DFT results

crystal; space group; case; method; remark; result
rubidium nickel tribromide; P63/mmc; neutral nickel vacancy defect (Vac_Ni), 30-atom supercell, referenced to the pure elements; HSE; "not the ground state; doubtful: it includes the strain energy of another functional's geometry"; ΔE_f 4.99 eV
(100)-oriented AgPdSrSi2 surface; I-4m2; 6.5 Å thick; r²SCAN; -; specific surface energy 1.07 J m⁻²
(001)-oriented Li2TeS3 surface; P21/c; 11.5 Å thick; r²SCAN; doubtful: it includes the strain energy of another functional's geometry; specific surface energy 0.22 J m⁻²
chalcopyrite copper aluminum diselenide; -; nickel replacing copper (Ni_Cu), Ni doping level: 10%; v2-sregTM; -; "total spin moment m_s of the cell 0.997 μB; highest spin moment of any atom 0.845 μB"
Zr2Se3Te; Cm; nanosheet, 2 layers thick; HSE06+D3; -; cleavage energy 0.25 J m⁻²
IrRhAl4; C2/m; -; r²SCAN; -; average DOS within approximately ±0.2 eV of the Fermi level 0.197 states/eV per atom
Au12Mo2Cr; I4/m; -; GGA-PBEsol; -; "average DOS within approximately ±0.4 eV of the Fermi level 0.676 states/eV per atom; spin polarization near E_F 42.12 %; highest spin moment of any atom 3.518 μB; CrAu4–MoAu4 mixing energy (I4/m endmembers as reference) -23.11 meV/atom"
Hf2ZnIn; P4/mmm; (110) surface, 10.7 Å film; GGA-PBEsol; -; specific surface energy 1.64 J m⁻²